3C-SiC (F4̄3m, #216), Au_C, charge state +2, 1 unpaired electron, free-carrier scattering neglected, defect concentration 1 × 10²⁰ cm⁻³ by r²SCAN + T-matrix and Boltzmann transport (remark: this method missed its lab check on dopants that give free carriers; the defect's scattering is probably a little low; leaves out scattering by the defect's spin or reorientation; may not be converged in the phonon mesh; rough, as its electronic state depends on the k-points; its structure depends on the supercell's size) -> lattice thermal conductivity reduction at room temperature 74 %, extra thermal resistivity at room temperature 5.5 m K/kW
ZnInGaO4 (R3m), Fe on In's site, ordered model, charge +1, 4 unpaired electrons, no free-carrier scattering, 1e20 defects/cm³, averaged over directions by r²SCAN + T-matrix and Boltzmann transport (remark: this method missed its lab check on dopants that give free carriers; the defect's scattering is probably a little low; leaves out scattering by the defect's spin or reorientation; the change in the bonds probably reaches beyond the atoms calculated; the real, disordered material conducts heat much less well; probably a little high, from the phonon mesh) -> lattice thermal conductivity reduction at room temperature 17 %, extra thermal resistivity at room temperature 8.5 m K/kW
zincblende BN, Cl_N, charge q = 0, n_def = 1×10²⁰ cm⁻³ by PBEsol (partly with r²SCAN force constants) + T-matrix and Boltzmann transport (remark: the same calculation in r2SCAN missed its lab check; from a small supercell, whose images affect the defect strongly) -> lattice thermal conductivity reduction at room temperature 59 %, extra thermal resistivity at room temperature 1.6 m K/kW
cubic C (Fd3̄m, #227), Ba_C, defect charge -2, concentration 1e20 cm⁻³, carrier-phonon scattering not included by HSE06 (partly with r²SCAN force constants) + T-matrix and Boltzmann transport (remark: the same calculation in r2SCAN missed its lab check on dopants that give free carriers; from a small supercell, whose images affect the defect strongly) -> lattice thermal conductivity reduction at room temperature 84 %, extra thermal resistivity at room temperature 2.0 m K/kW
beta-Si₃N₄ (P6₃/m, #176), Zn_Si, charge state 0, 2 unpaired spins, defect concentration 1e20 cm⁻³, isotropic average by PBEsol (partly with r²SCAN force constants) + T-matrix and Boltzmann transport (remark: the same calculation in r2SCAN missed its lab check; leaves out scattering by the defect's spin or reorientation; may not be converged in the phonon mesh; this method makes the pure crystal's conductivity far too high; a defect's relative effect may be much too large; the force constants are rough; sensitive to a small gap between the defect's levels) -> lattice thermal conductivity reduction at room temperature 67 %
diamond-cubic Ge, Ir_Ge, charge-neutral paramagnetic centers with 1 unpaired electron, N_def = 1×10^20 cm^-3 by HSE06 (partly with r²SCAN force constants) + T-matrix and Boltzmann transport (remark: the same calculation in r2SCAN missed its lab check; leaves out scattering by the defect's spin or reorientation; from a small supercell, whose images affect the defect strongly) -> lattice thermal conductivity reduction at room temperature 55 %, extra thermal resistivity at room temperature 19 m K/kW
cubic InAs (F4̄3m, #216), H_As, q = 0, H displaced into an interstitial–vacancy-like geometry, n_def = 1 × 10²⁰ cm⁻³ by HSE06 (partly with r²SCAN force constants) + T-matrix and Boltzmann transport (remark: the same calculation in r2SCAN missed its lab check; from a small supercell, whose images affect the defect strongly) -> lattice thermal conductivity reduction at room temperature 61 %, extra thermal resistivity at room temperature 58 m K/kW
cubic ZnTe, Al_Zn, defect charge +1, concentration 1e20 cm⁻³, carrier-phonon scattering not included by r²SCAN + T-matrix and Boltzmann transport (remark: this method missed its lab check on dopants that give free carriers; the defect's scattering is probably a little low) -> lattice thermal conductivity reduction at room temperature 9.8 %, extra thermal resistivity at room temperature 6.0 m K/kW
wurtzite ZnO (P6₃mc, #186), Niᵢ, defect conc. 1E20/cm3, q = +2, 2 unpaired e⁻, directional avg., excl. free-carrier scattering by HSE06 (partly with r²SCAN force constants) + T-matrix and Boltzmann transport (remark: the same calculation in r2SCAN missed its lab check on dopants that give free carriers; the defect's scattering is probably a little low; leaves out scattering by the defect's spin or reorientation) -> lattice thermal conductivity reduction at room temperature 38 %, extra thermal resistivity at room temperature 11 m K/kW
rutile GeO2 (P42/mnm), interstitial Mg, charge +2, no free-carrier scattering, 1e20 defects/cm³, averaged over directions by r²SCAN + T-matrix and Boltzmann transport (remark: this method missed its lab check on dopants that give free carriers; the defect's scattering is probably a little low) -> lattice thermal conductivity reduction at room temperature 37 %, extra thermal resistivity at room temperature 11 m K/kW
cubic BAs (F4̄3m, #216), Tiᵢ, defect charge +1, spin moment 3 μB, concentration 1·10²⁰ cm⁻³, neglecting scattering by free electrons and holes by HSE06 (partly with r²SCAN force constants) + T-matrix and Boltzmann transport (remark: the same calculation in r2SCAN missed its lab check on dopants that give free carriers; leaves out scattering by the defect's spin or reorientation) -> lattice thermal conductivity reduction at room temperature 91 %, extra thermal resistivity at room temperature 6.6 m K/kW
beta-Ga₂O₃ (C2/m, #12), Mn_Ga, octahedrally coordinated Ga site, +1 charge state, spin with 3 unpaired electrons, without carrier scattering, 1e20 cm⁻³ defects, averaged over crystal directions by r²SCAN + T-matrix and Boltzmann transport (remark: this method missed its lab check on dopants that give free carriers; the defect's scattering is probably a little low; leaves out scattering by the defect's spin or reorientation; probably a little high, from the phonon mesh) -> lattice thermal conductivity reduction at room temperature 4.8 %, extra thermal resistivity at room temperature 2.7 m K/kW
zincblende GaSb (F4̄3m, #216), Fe_Ga, defect charge -1, spin moment 4 μB, concentration 1·10²⁰ cm⁻³, neglecting scattering by free electrons and holes by r²SCAN + T-matrix and Boltzmann transport (remark: this method missed its lab check on dopants that give free carriers; the defect's scattering is probably a little low; leaves out scattering by the defect's spin or reorientation) -> lattice thermal conductivity reduction at room temperature 35 %, extra thermal resistivity at room temperature 15 m K/kW
rutile SnO₂, Mg_Sn, 1×10²⁰ defects per cm³ in the -1 charge state, 1 unpaired spin each, without phonon-carrier scattering, isotropic average by PBEsol (partly with r²SCAN force constants) + T-matrix and Boltzmann transport (remark: the same calculation in r2SCAN missed its lab check on dopants that give free carriers; the defect's scattering is probably a little low; leaves out scattering by the defect's spin or reorientation; the change in the bonds probably reaches beyond the atoms calculated; sensitive to a small gap between the defect's levels) -> lattice thermal conductivity reduction at room temperature 30 %, extra thermal resistivity at room temperature 11 m K/kW
monoclinic ZrO₂ (P2₁/c, #14), Feᵢ, defect conc. 1E20/cm3, q = +3, 3 unpaired e⁻, directional avg., excl. free-carrier scattering by HSE06 (partly with r²SCAN force constants) + T-matrix and Boltzmann transport (remark: the same calculation in r2SCAN missed its lab check on dopants that give free carriers; the defect's scattering is probably a little low; leaves out scattering by the defect's spin or reorientation; the host's anharmonic force constants fit less well than usual) -> lattice thermal conductivity reduction at room temperature 18 %, extra thermal resistivity at room temperature 20 m K/kW
hexagonal GaN, Pb_Ga, q = -1, defect density 1×10²⁰ cm⁻³, without phonon-carrier scattering, orientational average by PBEsol (partly with r²SCAN force constants) + T-matrix and Boltzmann transport (remark: the same calculation in r2SCAN missed its lab check on dopants that give free carriers; the defect's scattering is probably a little low) -> lattice thermal conductivity reduction at room temperature 68 %, extra thermal resistivity at room temperature 9.4 m K/kW
diamond cubic Si (Fd3̄m, #227), Bᵢ, defect charge -1, concentration 1e20 cm⁻³, carrier-phonon scattering not included by PBEsol (partly with r²SCAN force constants) + T-matrix and Boltzmann transport (remark: the same calculation in r2SCAN missed its lab check on dopants that give free carriers; rough, as its electronic state depends on the k-points; sensitive to a small gap between the defect's levels) -> lattice thermal conductivity reduction at room temperature 56 %, extra thermal resistivity at room temperature 9.7 m K/kW